{"compound": "gaseous RhCl(PF3)2", "system": "name: chlorobis(trifluorophosphine)rhodium", "method": "ωB97M-V//ωB97X-D3(BJ)", "change in the cation's energy on relaxing from the neutral's geometry [eV]": -0.47, "change in the anion's energy on relaxing from the neutral's geometry [eV]": -0.75}
{"compound": "HfSiO₄ (amorphous)", "system": "reaction Si-O + H2 → Si-H + H-O of one molecule with one Si-O bond, single site chosen for a low-energy product: bond length 1.6 Å, Si under attack with 4 O neighbors, departing O with 2 Si neighbors and a bond angle of 130°", "method": "transition-state theory on r²SCAN+rVV10", "remark": "not checked against measurements; a learned potential made the glass; the search is unsure in glasses with a metal; the attacked bond doesn't fully break; no tunnelling or back reaction", "log10 of the rate constant in s⁻¹ (once the molecule is beside the bond, 400 °C)": -0.1, "log10 of the rate per bond in s⁻¹ (in equilibrium with the gas at 1 bar, 400 °C)": -5.8, "log10 of the rate constant in s⁻¹ (once the molecule is beside the bond, 900 °C)": 5.1, "log10 of the rate per bond in s⁻¹ (in equilibrium with the gas at 1 bar, 900 °C)": -0.4}
{"compound": "amorphous InGaZnO_x (In/Ga/Zn molar ratio 1/2/1)", "system": "O atom (of those within 4 Å) whose 1s level changes most at an O vacancy holding one H (charge +1)", "method": "HSE06 on r²SCAN geometries", "remark": "such values missed their lab check; a learned potential made the glass; some sites include a lasting rearrangement of the glass", "size of the quadrupole coupling C_Q of ¹⁷O (mean over 12 sites) [MHz]": 4.73, "size of the quadrupole coupling C_Q of ¹⁷O (lowest of 12 sites) [MHz]": 1.72, "size of the quadrupole coupling C_Q of ¹⁷O (highest of 12 sites) [MHz]": 6.80, "scatter (1σ) of the size of the quadrupole coupling C_Q of ¹⁷O (over 12 sites) [MHz]": 1.78}
{"compound": "diamond cubic Si", "space_group": "Fd-3m", "system": "vacancy of Si next to a vacancy of Si, charge -1, spin 1/2, about Cs symmetry, nucleus: Si with 4 Si at 2.36 to 2.37 Å, 3.9 Å from the atom with the most spin, mean of 2 alike", "method": "PBEsol on HSE06 geometries", "remark": "the ground state is unsure; may not be the lowest state of this charge; another electronic state than HSE06's; may be spin-contaminated; not the lowest state that a search found", "net spin on the atom (in its Voronoi cell) [electrons]": 0.001}
{"compound": "monolayer MoS₂ capped with amorphous HfO₂", "system": "Hf atom (bonded to 6 O at 1.92 to 2.42 Å; 5.7 Å into the amorphous HfO2 from the interface) in a stack", "method": "PBEsol ΔSCF on HSE06+D3(BJ) geometries", "remark": "atoms' shifts narrowly missed their lab check; one small model of the interface; the frozen core made Hf's shifts 21% too large in test molecules", "core-level Hf 4f binding-energy shift (relative to the mean line inside the amorphous HfO2) [eV]": -0.27, "initial-state part of the Hf 4f shift (relative to the mean line inside the amorphous HfO2) [eV]": -0.33, "final-state (screening) part of the Hf 4f shift (relative to the mean line inside the amorphous HfO2) [eV]": 0.06}
{"compound": "surface reaction CH₂CCH* → CHCCH* + H* on the Si-terminated IrSi(011) surface (axes b < a < c)", "method": "harmonic transition-state theory on optB88-vdW//rev-vdW-DF2", "remark": "the same calculation in rev-vdW-DF2 missed its lab check on barriers", "log10 of the forward rate constant in s⁻¹ (200 °C)": 2.7, "log10 of the forward rate constant in s⁻¹ (300 °C)": 4.6, "log10 of the forward rate constant in s⁻¹ (400 °C)": 5.9, "log10 of the backward rate constant in s⁻¹ (300 °C, per site at unit coverages)": 5.8}
{"compound": "gas-phase dissociative electron attachment e⁻ + GeF(dmamp) → Ge(dmamp) + F⁻", "system": "dmamp: 1-dimethylamino-2-methyl-2-propoxo", "method": "PBE0-D3(BJ)//ωB97X-D3(BJ)", "remark": "not checked against measurements", "thermochemical threshold energy at 0 K [eV]": 2.32}
{"compound": "second intermediate in the aqueous cleavage of the Si-Si bond of Si(OH)3-SiH3 (a cluster model of silicon) by OH⁻ with N(CH3)4⁺", "system": "3 further explicit waters, etchant at 1 mol/L, its parts already together, associative path; at this point: with the bond broken and a new group on the center", "method": "ωB97M-V/SMD//B3LYP-D4", "intrinsic atomic orbital charge on the central Si [e]": 1.94, "intrinsic atomic orbital charge on the leaving Si [e]": -0.29}
{"compound": "organosilicate glass (SiCOH) with CH3/Si = 2/3 (Si₂₇C₁₈O₄₅H₅₄ model)", "system": "reaction Si-O + HBr → Si-Br + H-O of one molecule with one Si-O bond, lowest obtained in a survey of bonds of the same type", "method": "PBE0-D3(BJ) on r²SCAN+rVV10 geometries", "remark": "barely checked against measurements; the glass is a bond-switching model; probably about 0.2 eV too low, to judge by coupled cluster on molecules", "transition-state energy (relative to the free gas and the empty glass) [eV]": 0.70}
{"compound": "6-atom Cu cluster on Ru(0001), with a full layer of H in fcc hollows", "system": "most stable isomer not lying flat on the surface", "method": "r²SCAN+rVV10", "shortest Cu-Cu distance within the cluster [Å]": 2.30, "shortest distance to a surface H atom [Å]": 1.88, "net Bader charge on the cluster [e]": 1.02, "net Hirshfeld spin moment on the cluster [μB]": 0.0, "adhesion energy against the free cluster frozen in this shape (positive if bound) [eV]": 8.51}
{"compound": "monoclinic HfO2", "space_group": "P21/c", "system": "N on O's site next to N on O's site, charge +1, at a 3-fold site of O, C1 symmetry, atom: the other of the defect's two N, with 1 N and 2 Hf as neighbours", "method": "r²SCAN", "on-site force constant (stiffest axis, with all other atoms held) [eV/Å²]": 36.5, "on-site force constant (middle axis, with all other atoms held) [eV/Å²]": 17.3, "on-site force constant (softest axis, with all other atoms held) [eV/Å²]": 6.17}
{"compound": "SiHMe3 adsorbed on TiN(111), with a full layer of O in the places of the next N, and H on one O in three", "system": "molecular adsorbate, areal density 1.08 nm⁻²", "method": "rev-vdW-DF2", "remark": "not checked against measurements; an idealized termination", "adsorption energy (negative if bound) [eV]": -0.45}